{"compound": "Al₃Ag₄MgLa₂", "space_group": "P4̄m2", "method": "DFT (r2SCAN)", "principal EFG component Vzz at the La site [×10²¹ V/m²]": 6.23, "quadrupole asymmetry parameter for lanthanum": 0.23, "size of the La NMR quadrupolar coupling CQ [MHz]": 31.1, "highest-frequency La NQR line [MHz]": 6.62, "principal EFG component Vzz at the Mg site [×10²¹ V/m²]": 0.91, "quadrupole asymmetry parameter for magnesium": 0.00}